{"compound": "wurtzite AlN", "space_group": "P63mc", "system": "S on N's site next to Zn on Al's site, in its lowest form at each charge", "method": "HSE06", "remark": "not checked against measurements", "relaxation volume (charge +1, Fermi level at the valence band top) [Å³]": 15.3, "relaxation volume (charge +1, Fermi level at the conduction band bottom) [Å³]": 22.3, "slope of the formation energy with tensile biaxial strain in the (001) plane (charge +1, Fermi level at the valence band top) [meV/%]": -255, "slope of the formation energy with tensile strain under uniaxial stress along [100] (charge +1, Fermi level at the valence band top, minimum over orientations) [meV/%]": -101, "slope of the formation energy with tensile strain under uniaxial stress along [100] (charge +1, Fermi level at the valence band top, maximum over orientations) [meV/%]": -85}
{"compound": "fluorinated anatase TiO2(101), with 5.2 terminal F and 5.2 bridging F per nm²", "system": "surface Ti atom (bonded to 2 F and 4 O, and to O of the adsorbate; 1.4 Å below the adsorbate-free surface's top heavy atom) beside intact adsorbed iPrOH, coverage 0.86 per nm²", "method": "r2SCAN on r2SCAN+rVV10 geometries", "remark": "less sure, as electrons probably drifted into a level that the hole pulls down", "Bader charge of Ti (with the core hole, counting its charge) [e]": 2.17}
{"compound": "Zr atom dissolved interstitially in amorphous Ru70Ta30", "system": "initial guess: largest voids, structure relaxed, mean across sites", "method": "RPBE on r2SCAN geometries", "remark": "not checked against measurements; a learned potential made the glass", "solution energy (against bulk Zr) [eV]": -0.50, "solution energy at the easiest hop's saddle (against bulk Zr) [eV]": 1.40}
{"compound": "V2N", "space_group": "P-31m", "system": "Mn on V's site, rich limits set by the pure elements or spontaneous vacancies, ignoring other compounds", "method": "optB86b-vdW on r2SCAN geometries", "remark": "not checked against measurements", "solution energy (V-rich, Mn from bulk Mn) [eV]": 1.22, "solution energy (N-rich, Mn from bulk Mn) [eV]": -0.43}
{"compound": "rhombohedral lanthanum aluminate", "system": "hydrogen interstitial (H_i), net magnetization 1 μB (q = 0), 0 μB (q = -1)", "method": "HISS + one-dimensional multiphonon theory with HSE06 coupling", "remark": "one charge is never the lowest (negative U); one vibration describes it poorly; from an extrapolated curve; such values missed their lab check badly, and real capture can be far faster", "direct multiphonon capture cross-section at 300 K (electron capture at charge 0) [cm²]": 1.5e-14}
{"compound": "HfZrO4", "space_group": "Pc", "system": "Al on Zr's site next to C on O's site, polar orthorhombic phase, Hf and Zr in alternate (001) planes, charge 0, spin 1/2, on the O site with 1 Hf and 2 Zr at a mean 2.11 Å, about C1 symmetry, nucleus: C with 1 O at 1.48 Å, 1 Al at 1.94 Å and 1 Hf at 2.31 Å, part of the defect and with the most spin", "method": "r2SCAN on HSE06 geometries", "net spin on the atom (in its Voronoi cell) [electrons]": 0.751}
{"compound": "gas-phase dissociation Fe(CO)3(thf)⁺ → Fe(CO)3 + THF⁺", "system": "thf: tetrahydrofuran", "method": "ωB97M-V//ωB97X-D3(BJ)", "remark": "not checked against measurements; a ground state's spin is unsure", "dissociation energy at 0 K [eV]": 4.41}
{"compound": "amorphous oxide with a metal composition of In:Ga:Zn = 3:1:2", "system": "O atom (neighbours Ga at 1.85 Å (which has 4 O), Zn at 2.00 Å (3 O), In at 2.05 Å (5 O), Zn at 2.42 Å (6 O); 2.78 Å from the defect) at an O vacancy (charge 0; the missing O was bonded to 1 In and 2 Zn; nearest metals Zn at 1.7 Å, Zn at 1.8 Å, In at 1.8 Å, In at 3.2 Å and Ga at 3.5 Å), smeared by 1 eV, energy axis anchored to the peak position measured for ZnO", "method": "r2SCAN with half a core hole", "remark": "such values missed their lab check; a learned potential made the glass", "onset of the O K-edge absorption (where the cross-section reaches 0.25 Mb) [eV]": 531.78, "centroid of the O K-edge absorption (over 528 to 548 eV) [eV]": 538.80, "peak energy of the O K-edge absorption (1st of 2 peaks) [eV]": 535.3, "peak energy of the O K-edge absorption (2nd of 2 peaks) [eV]": 540.8}
{"compound": "oxygen interstitial (O_i) in the vicinity of the monolayer MoS2/a-Al2O3 interface", "system": "5.5 Å from interface 1 in a-Al2O3, coordinated by 2 Al and 1 O in the +1 charge state and by 3 Al in the -2 charge state", "method": "r2SCAN+rVV10", "remark": "one site in one model; not converged with the cell's size; its depth differs with its charge; the same calculation in HSE06 missed its lab check", "effective correlation energy U (charge -1) [eV]": -0.15}
{"compound": "AsH3/In0.5Ga0.5As(110), clean surface", "system": "coverage 0.69 × 10¹⁴ cm⁻², molecular state", "method": "ωB97M-V//r2SCAN+rVV10", "remark": "the same calculation in r2SCAN+rVV10 missed its lab check; the alloy is an ordered stand-in", "adsorption energy (negative if bound) [eV]": -0.64}
{"compound": "monoclinic ZrO2", "space_group": "P21/c", "system": "interstitial N, net spin 1 μB at charge +2 and 0 μB at charge +1", "method": "DD-r2SCAN", "remark": "the host also self-traps holes; such values missed their lab check", "vertical emission energy if radiative (hole capture at charge +1) [eV]": 0.69, "vertical photoionization energy (hole release from charge +2) [eV]": 4.62}
{"compound": "MgO", "space_group": "Fm-3m", "system": "Na on Mg's site next to a vacancy of O, charge 0, spin 1/2, about C4v symmetry, nucleus: O with 6 Mg at 2.09 to 2.14 Å, 3.67 Å from the atom with the most spin, mean of 4 alike", "method": "DD-PBE0 on HSE06 geometries", "isotropic ¹⁷O hyperfine coupling a [MHz]": -16.1, "axial ¹⁷O hyperfine coupling b (A∥ = a + 2b) [MHz]": -2.99, "net spin on the atom (in its Voronoi cell) [electrons]": 0.020}